Within a mean-field microkinetic model on optB88-vdW//rev-vdW-DF2 (worse than guessing on published processes), deposition of rhodium on Rh(100) by thermal ALD cycles of Rh(CF3COCHCOCF3)(CO)2/H2 (doses: 10 Pa for 2 s then 100 Pa for 10 s, with 5 s purges, hfac: hexafluoroacetylacetonate) (remark: this model missed its lab check; the model has no sink for the precursor's carbon, so any that stays limits growth; no growth of Rh; that may be false, as this functional puts deposition too far uphill; not yet steady) is found to have a net per-cycle Rh growth at 100 °C of 0.021 atoms/nm².